Calculated properties

Q: What does DFT (r2SCAN) give for a random solid solution of Cr0.25Mo0.75 in Im-3m?
A: The mean nearest-neighbour Cr–Cr distance is 2.67 Å, the average chromium–molybdenum nearest-neighbour (NN) separation is 2.69 Å and the mean nearest-neighbour Mo–Mo distance is 2.69 Å.

Q: What does DFT (r2SCAN) give for rhombohedral TaEuBa2O6(11-20) surface in R-3 (outermost layer a half-occupied layer of O, subsurface O)?
A: The γ_surf is 1.08 J m⁻².

Task: estimate the DFT (r2SCAN) result for hexagonal Pt3Y5(0001) surface in P6_3/mcm (outermost layer 2 Y, subsurface Y3Pt3).
Answer: work function 2.57 eV

Q: What does DFT (r2SCAN) give for rhombohedral Al7Au3Ca(10-11) surface in R-3c (outermost layer AuAl, subsurface Ca and, on the other side, outermost layer Al, subsurface Al and AuAl)?
A: The mean surface energy γ is 1.22 J m⁻² and the average of the principal surface stresses (mean of both faces, tension positive) is 0.5 N/m.